Computed values

Task: estimate the rev-vdW-DF2//r2SCAN+rVV10 result for the reaction Ga (adatom) + In (top layer) → Ga (top layer) + In (adatom) (incorporation of an adatom) on InAs(110) clean surface (1.57 nm² surface cell) (remark: not checked against measurements).
Answer: ΔE_inc (negative if favourable) -0.40 eV